Simulation summary

* tantalum disulfide (C2/m): r²SCAN root-mean-square Fermi velocity 3.81 10⁵ m/s, mean plasma frequency within the layers in r2SCAN 3.04 eV
* NbNiP2 (Pnma): r²SCAN root-mean-square Fermi velocity 3.65 10⁵ m/s
* Bi2 Ni1 Se1 (R3̄m): r²SCAN root-mean-square Fermi velocity 5.39 10⁵ m/s, ratio of the middle to the lowest plasma frequency 3.9
* SrPt3P (P4/nmm): r²SCAN root-mean-square Fermi velocity 4.62 10⁵ m/s, ratio of the middle to the lowest plasma frequency 1.0
* Rh1 Sn1 (P2₁/c): r²SCAN root-mean-square Fermi velocity 3.40 10⁵ m/s
* In2 La1 Mg2 Ni1 (Cmcm): r²SCAN root-mean-square Fermi velocity 4.82 10⁵ m/s, ratio of the highest to the lowest plasma frequency 1.66
* Ir1 Sc1 Sn1 (Pnma): r²SCAN root-mean-square Fermi velocity 1.95 10⁵ m/s
* Ga1 Ir2 Li1 (Fm3̄m): r²SCAN root-mean-square Fermi velocity 6.75 10⁵ m/s
* CaPt3O4 (Pm-3n): r²SCAN root-mean-square Fermi velocity 3.50 10⁵ m/s
* Ge3 Ta5 (I4/mcm): r²SCAN root-mean-square Fermi velocity 3.11 10⁵ m/s
* Nb4 Ta1 Te4 (P1̄): r²SCAN root-mean-square Fermi velocity 2.53 10⁵ m/s
* Nb7 S1 Ti2 (Amm2): r²SCAN root-mean-square Fermi velocity 3.73 10⁵ m/s, ratio of the highest to the lowest plasma frequency 2.64